Formula	System	Theory	Remark	Average energy of the resonant Hf d level in the conduction band (VBM = 0) [eV]	Energy above the valence band edge of the bottom of the conduction-band Hf d level [eV]	Highest energy of the Hf d manifold in the CB relative to the VB edge [eV]	Filling factor of the Hf d level inside the conduction band (CB) [%]	Hf weight (Hf d level in CB) [%]
Pmc21 MgZnO2 doped with 2.6×10^21 cm^-3 Hf on Zn sites (12.5% substitution)	ordered alloy, periodic array of neutral dopants, at the undoped r2SCAN lattice, no spin-orbit coupling	LAK on r2SCAN geometries	not checked against measurements; the host is distorted throughout the cell	6.65	5.61	7.79	0.0	52